Calculated properties

MoSi2 in I4/mmm, Pd diffusing by the vacancy mechanism, replacing silicon, with a silicon-site vacancy as its partner / PBEsol on r2SCAN geometries (remark: not checked against measurements; an upper bound; activation energies built on it missed their lab check) / E_m in the (001) plane: 0.85 eV / upper bound on the migration barrier for three-dimensional diffusion: 2.55 eV / E_saddle,max (solute hops) − E_min (solute–vacancy pair): 0.29 eV
Au in Fm-3m, Au vacancy migration, native-atom diffusion, not impurity diffusion / r²SCAN (remark: not checked against measurements) / E_m (3D): 0.51 eV
IrSi in Pnma, Ca diffusing by the vacancy mechanism, Si sublattice, paired with V_Si, lattice parameters b < a < c / r²SCAN (remark: not checked against measurements; the whole cell distorts, so it may depend on the cell's size; an upper bound; activation energies built on it missed their lab check) / activation energy for migration in the [010] direction: 2.14 eV / upper limit of the migration energy within the (100) plane: 2.74 eV / upper bound on the migration barrier for three-dimensional diffusion: 2.76 eV / E_saddle,max (solute hops) − E_min (solute–vacancy pair): 0.83 eV
diffusion of the pair of substitutional Ru and a vacancy on Si sites in bulk C11b WSi2 / GGA-PBEsol (remark: not checked against measurements) / E_m: 0.92 eV
diffusion of the pair of substitutional C and a vacancy on Si sites along the (110) twin boundary in MnP-type NiSi / GGA-PBEsol (remark: not checked against measurements) / energy barrier to migration along [001]: 1.36 eV / energy barrier to migration along [1-10]: 1.36 eV / minimum migration barrier over directions, relative to the bulk value: 0.46 eV / migration barrier in the easiest direction minus the bulk's, plus the segregation energy: -1.20 eV
TiSi2 in Cmcm, diffusion of interstitial Sn, cell edges ordered a < c < b / PBEsol on r2SCAN geometries (remark: not checked against measurements) / activation energy for migration in the [001] direction: 2.24 eV / E_m in the (010) plane: 2.30 eV / E_m (3D): 3.20 eV / transition-state solution energy of Sn, highest saddle, vs. elemental bulk Sn: 8.11 eV
Mo3Si in Pm-3n, Mn diffusing by the vacancy mechanism, replacing molybdenum, with a molybdenum-site vacancy as its partner / r²SCAN (remark: not checked against measurements; an upper bound; activation energies built on it missed their lab check) / E_m (3D): 2.75 eV / E_saddle,max (solute hops) − E_min (solute–vacancy pair): 2.01 eV
PtAl2 in Fm-3m, W diffusing by the vacancy mechanism, replacing aluminum, with an aluminum-site vacancy as its partner / optB86b-vdW on r2SCAN geometries (remark: not checked against measurements; activation energies built on it missed their lab check) / E_m (3D): 1.54 eV / E_saddle,max (solute hops) − E_min (solute–vacancy pair): 1.54 eV
Ti2AlC in P6_3/mmc, Li diffusing by the vacancy mechanism, replacing aluminum, with an aluminum-site vacancy as its partner / PBEsol on r2SCAN geometries (remark: not checked against measurements; a structure wasn't relaxed in its final electronic state; activation energies built on it missed their lab check) / E_m in the (001) plane: 0.82 eV / E_saddle,max (solute hops) − E_min (solute–vacancy pair): 0.45 eV
V2N in P-31m, diffusion of interstitial Ta / r²SCAN (remark: not checked against measurements; a lower path may be missing) / E_m in the (001) plane: 1.81 eV / upper bound on the migration barrier for three-dimensional diffusion: 2.74 eV / transition-state solution energy of Ta, highest saddle, vs. elemental bulk Ta: 7.47 eV / activation energy for migration as a true interstitial, with no stop on a host atom's site: 2.59 eV
Ag in Fm-3m, Be diffusing by the vacancy mechanism, replacing silver, with a silver-site vacancy as its partner / PBEsol on r2SCAN geometries (remark: not checked against measurements) / E_m (3D): 0.38 eV / E_saddle,max (solute hops) − E_min (solute–vacancy pair): 0.38 eV / E_b(solute–vacancy), with E_b > 0 for attraction: -0.02 eV
Pt, diffusion of the Mo_Pt-v_Pt complex, path: the lowest for long-range travel / GGA-PBEsol (remark: an unconfirmed saddle) / migration energy: 2.74 eV
cubic Y2O3 in Ia-3, V migration by the interstitial mechanism, path: the lowest for long-range travel, charge +2 / r²SCAN (remark: not checked against measurements) / migration energy: 2.41 eV / volume of migration, defined as +∂E_m/∂p: 5.0 Å3
CoSi2 in Fm-3m, Sc diffusing by the vacancy mechanism, from substitutional Sc on the Co sublattice plus an Co vacancy, the most stable pair having Sc on an Si site / RPBE on r2SCAN geometries (remark: not checked against measurements; activation energies built on it missed their lab check) / E_m (3D): 2.10 eV / E_saddle,max (solute hops) − E_min (solute–vacancy pair): 2.10 eV
Ti2AlN in P63/mmc, Hf migration by the vacancy mechanism, on Al's site, paired with a vacancy of Al / r²SCAN (remark: not checked against measurements; an upper bound; activation energies built on it missed their lab check) / E_m in the (001) plane: 0.88 eV / E_saddle,max (solute hops) − E_min (solute–vacancy pair): 0.64 eV
Ti5Si3 in P63/mcm, Fe migration by the interstitial mechanism / r²SCAN (remark: not checked against measurements) / activation energy for migration in the [001] direction: 0.24 eV / E_m (3D): 2.07 eV / transition-state solution energy of Fe, highest saddle, vs. elemental bulk Fe: 1.80 eV
Ni2Si in Pnma, diffusion of interstitial Nb, lattice parameters b < a < c / r²SCAN (remark: not checked against measurements; the whole cell distorts, so it may depend on the cell's size) / activation energy for migration in the [010] direction: 1.68 eV / E_m (3D): 2.40 eV / transition-state solution energy of Nb, highest saddle, vs. elemental bulk Nb: 5.39 eV
TaSi2 in P6222, Ca migration by the vacancy mechanism, on Si's site, paired with a vacancy of Si / PBEsol on r2SCAN geometries (remark: not checked against measurements; activation energies built on it missed their lab check) / activation energy for migration in the [001] direction: 2.08 eV / upper bound on the migration barrier for three-dimensional diffusion: 2.31 eV / E_saddle,max (solute hops) − E_min (solute–vacancy pair): 1.89 eV
NbN in P-6m2, diffusion of interstitial Ta / r²SCAN (remark: not checked against measurements; the whole cell distorts, so it may depend on the cell's size; a lower path may be missing) / activation energy for migration in the [001] direction: 2.92 eV / E_m (3D): 3.05 eV / transition-state solution energy of Ta, highest saddle, vs. elemental bulk Ta: 14.26 eV
NbB2 in P6/mmm, Re diffusing by the vacancy mechanism, replacing niobium, with a niobium-site vacancy as its partner / PBEsol on r2SCAN geometries (remark: not checked against measurements; activation energies built on it missed their lab check) / E_m in the (001) plane: 5.42 eV / upper bound on the migration barrier for three-dimensional diffusion: 8.29 eV / E_saddle,max (solute hops) − E_min (solute–vacancy pair): 4.54 eV
NbC in Fm-3m, In diffusing by the vacancy mechanism, replacing niobium, with a niobium-site vacancy as its partner / PBEsol on r2SCAN geometries (remark: not checked against measurements; the ideal crystal is unstable in this method; an upper bound; activation energies built on it missed their lab check) / E_m (3D): 3.67 eV / E_saddle,max (solute hops) − E_min (solute–vacancy pair): 1.54 eV
zinc-blende GaAs in F-43m, Ar migration by the interstitial mechanism, path: the lowest for long-range travel, charge 0 / GGA-PBEsol / migration energy: 0.94 eV
diffusion of the F interstitial or interstitialcy along the Σ5 (310)[001] symmetric tilt grain boundary in rock-salt TiN / GGA-PBEsol (remark: not checked against measurements; may depend on the cell's width) / energy barrier to migration along [1-30]: 2.79 eV / minimum migration barrier over directions, relative to the bulk value: 1.07 eV / migration barrier in the easiest direction minus the bulk's, plus the segregation energy: -4.15 eV
Ta5N6 in P6_3/mcm, diffusion of interstitial W / PBEsol on r2SCAN geometries (remark: not checked against measurements; a lower path may be missing; may be a little too low, as the path may rely on the cell's periodic images) / E_m in the (001) plane: 4.24 eV / upper bound on the migration barrier for three-dimensional diffusion: 6.26 eV / transition-state solution energy of W, highest saddle, vs. elemental bulk W: 7.47 eV
Ta in Im-3m, Os diffusing by the vacancy mechanism, replacing tantalum, with a tantalum-site vacancy as its partner / RPBE on r2SCAN geometries (remark: not checked against measurements) / E_m (3D): 2.07 eV / E_saddle,max (solute hops) − E_min (solute–vacancy pair): 2.07 eV / E_b(solute–vacancy), with E_b > 0 for attraction: 0.28 eV
RhAl in Pm-3m, Ta diffusing by the vacancy mechanism, replacing aluminum, with an aluminum-site vacancy as its partner / r²SCAN (remark: not checked against measurements; activation energies built on it missed their lab check) / E_m (3D): 3.48 eV / E_saddle,max (solute hops) − E_min (solute–vacancy pair): 3.48 eV
TiAl3 in I4/mmm, Mn migration by the vacancy mechanism, starting from Mn on Al's site and a vacancy of Al, whose lowest pair has Mn moved to Ti's site / r²SCAN (remark: not checked against measurements; a lower, disordered structure isn't counted; an upper bound; activation energies built on it missed their lab check) / E_m in the (001) plane: 0.95 eV / upper bound on the migration barrier for three-dimensional diffusion: 1.44 eV / E_saddle,max (solute hops) − E_min (solute–vacancy pair): 0.79 eV
RuSi in Pm-3m, diffusion of interstitial Os / PBEsol on r2SCAN geometries (remark: not checked against measurements) / E_m (3D): 0.92 eV / transition-state solution energy of Os, highest saddle, vs. elemental bulk Os: 8.83 eV / relative energy of the true interstitial configuration, referenced to the most stable configuration with the atom on a host site: 0.29 eV / activation energy for migration as a true interstitial, with no stop on a host atom's site: 0.64 eV
diffusion of the pair of substitutional Ru and a vacancy on Cu sites in bulk θ-CuAl2 / RPBE (remark: not checked against measurements; a path might leave an antisite behind) / E_m: 1.77 eV
HfC in Fm-3m, Na diffusing by the vacancy mechanism, replacing hafnium, with a hafnium-site vacancy as its partner / PBEsol on r2SCAN geometries (remark: not checked against measurements; a lower path may be missing; activation energies built on it missed their lab check) / E_m (3D): 5.88 eV / E_saddle,max (solute hops) − E_min (solute–vacancy pair): 4.73 eV
zinc-blende ZnS in F-43m, diffusion of the Be_Zn-v_Zn complex, path: the lowest for long-range travel, charge -2 / GGA-PBEsol (remark: not checked against measurements) / migration energy: 1.65 eV / volume of migration, defined as +∂E_m/∂p: 3.8 Å3 / biaxial strain sensitivity of the activation energy for migration, (001) plane, tension positive, signed minimum over orientations: -56 meV/% / strain derivative of the migration barrier for biaxial strain in the (001) plane (tensile positive), maximum over orientations: 31 meV/% / lower limit over orientations of the slope of hopping barrier versus tensile strain, uniaxial loading along [110]: -41 meV/% / max. dE_m/dε over orientations (uniaxial stress ∥ [110], tensile ε > 0): 31 meV/%
Ru2Al3 in I4/mmm, Bi diffusing by the vacancy mechanism, replacing aluminum, with an aluminum-site vacancy as its partner / optB86b-vdW on r2SCAN geometries (remark: not checked against measurements; an upper bound; activation energies built on it missed their lab check) / E_m in the (001) plane: 1.76 eV / upper bound on the migration barrier for three-dimensional diffusion: 3.88 eV / E_saddle,max (solute hops) − E_min (solute–vacancy pair): 0.93 eV